DFT results

a free-standing (110) film of 6 cation layers cut from tetragonal (P42/nmc) ZrO2, indexed on a 3.6 × 3.6 × 5.2 Å cell, with 2 H2O taken up on each face per 26 Å² cell | r2SCAN+rVV10 (remark: not checked against measurements) | mean metal–ligand bond distance ⟨d⟩ in metal layer 1 numbered from the surface and averaged over the two faces: 2.200 angstrom | mean metal–ligand bond distance ⟨d⟩ in metal layer 2 numbered from the surface and averaged over the two faces: 2.137 angstrom | mean metal–ligand bond distance ⟨d⟩ in metal layer 3 numbered from the surface and averaged over the two faces: 2.161 angstrom
free-standing (111) slab of monoclinic (P21/c) HfO₂ with 8 cation layers, with 4 × (O replaced by 2 F) on each face per 49 Å² cell | r2SCAN+rVV10 (remark: not checked against measurements) | mean metal–ligand bond distance ⟨d⟩ in metal layer 1 numbered from the surface and averaged over the two faces: 2.084 angstrom | mean metal–ligand bond distance ⟨d⟩ in metal layer 2 numbered from the surface and averaged over the two faces: 2.126 angstrom | mean metal–ligand bond distance ⟨d⟩ in metal layer 3 numbered from the surface and averaged over the two faces: 2.124 angstrom | mean metal–ligand bond distance ⟨d⟩ in metal layer 4 numbered from the surface and averaged over the two faces: 2.125 angstrom
β-Ga₂O₃ film (C2/m phase, (2̄01) orientation, free-standing, 6 cation layers), indexed on a 12.2 × 3.0 × 5.8 Å cell, 2×1 cell, with 2 NH3 taken up on each face per 45 Å² cell | r2SCAN+rVV10 (remark: not checked against measurements) | mean metal–ligand bond distance ⟨d⟩ in metal layer 1 numbered from the surface and averaged over the two faces: 1.929 angstrom | mean metal–ligand bond distance ⟨d⟩ in metal layer 2 numbered from the surface and averaged over the two faces: 1.930 angstrom | mean metal–ligand bond distance ⟨d⟩ in metal layer 3 numbered from the surface and averaged over the two faces: 1.929 angstrom
free-standing (001) slab of monoclinic (P21/c) Hf₀.₅Zr₀.₅O₂ with 6 cation layers, Hf and Zr in alternate planes, bare | r2SCAN+rVV10 (remark: not checked against measurements) | average bond distance in metal layer 1 counting from the face with the higher vacuum energy: 2.061 angstrom | average bond distance in metal layer 2 counting from the face with the higher vacuum energy: 2.123 angstrom | average bond distance in metal layer 3 counting from the face with the higher vacuum energy: 2.129 angstrom | average bond distance in metal layer 4 counting from the face with the higher vacuum energy: 2.129 angstrom | average bond distance in metal layer 5 counting from the face with the higher vacuum energy: 2.121 angstrom | average bond distance in metal layer 6 counting from the face with the higher vacuum energy: 2.061 angstrom